DFT results

| Crystal | Space group | System | Functional | Remark | Heat of formation [eV per atom] | experiment |
|---|---|---|---|---|---|---|
| WMoCo6 | P-6m2 | - | MACE-MPA-0 (machine-learned potential) | - | -0.06 | - |
| SiGe | P-3m1 | - | MACE-MPA-0 (machine-learned potential) | - | 0.02 | - |
| Cd6S4SeTe | P3m1 | - | MACE-MPA-0 (machine-learned potential) | - | -0.59 | - |
| CdZn2SnSe2Te2 | Cmm2 | - | SevenNet-0+D3(BJ) (machine-learned potential) | doubtful: it relaxed to a cell whose proportions differ from the given one's by over 8% | -0.41 | - |
| Zn2SeTe | Pmn21 | - | DFT (PBEsol) | - | -0.51 | - |
| WMoO6 | P4mm | - | DFT (PBEsol) | - | -2.11 | - |
| Ag2Hg | P-6m2 | - | PBE+D3(BJ) | - | 0.06 | - |
| BaSrRuHfO6 | F-43m | - | DFT (PBEsol) | doubtful: it includes the strain energy of another functional's geometry | -2.68 | - |
| KNaBi2O6 | R3 | - | SevenNet-0 (machine-learned potential) | - | -1.21 | - |
| InGaSbI | P3m1 | - | rev-vdW-DF2 | - | -0.12 | - |
| Mn3Ge | P63/mmc | - | DFT (PBEsol) | - | -0.10 | - |
| TiMn6Ge6 | P6/mmm | - | DFT (PBE) | - | -0.24 | - |
| PtNi3SnSi | P3m1 | - | DFT (PBEsol) | - | -0.35 | - |
| KBaTiNbO6 | F-43m | - | MACE-MPA-0+D3(BJ) (machine-learned potential) | - | -2.98 | - |
| ZrWN | Cm | - | DFT-LDA | - | -1.06 | - |
| KLiO | F-43m | - | MACE-MPA-0 (machine-learned potential) | - | -1.13 | - |
| ZrTi4V2N7 | R3m | - | SevenNet-l3i5 (machine-learned potential) | - | -1.53 | - |
| Mo2S3Se | P2/m | - | PBE+D3(BJ) | - | -0.93 | - |
| MgCo6P4 | P-6m2 | - | PET-OMat-S (machine-learned potential) | - | -0.65 | - |
| Ti4VCN4 | R3m | - | MACE-MPA-0 (machine-learned potential) | - | -1.49 | - |
| VTe2 | - | 2D sheet | DFT (PBEsol) | doubtful: it includes the strain energy of another functional's geometry | -0.26 | - |
| LaIn3 | Pm-3m | - | DFT (PBEsol) | - | -0.51 | formation enthalpy -209 kJ/mol, or -0.542 eV/atom (AuCu3 type, 298 K, calorimetry) |
| Sc3B5N8 | P3m1 | - | r2SCAN meta-GGA | doubtful: it includes the strain energy of another functional's geometry | -0.47 | - |
| Sc2ZnO4 | R3m | - | r2SCAN meta-GGA | doubtful: it includes the strain energy of another functional's geometry | -3.14 | - |